Mo<sub>4</sub>S<sub>3</sub>Se<sub>5</sub> [P3m1, No. 156], neutral vacant sulfur site (site 3 of 3), 36-atom supercell
functional: HSEsol
calculated E<sub>LUMO</sub> − E<sub>HOMO</sub>: 0.243 eV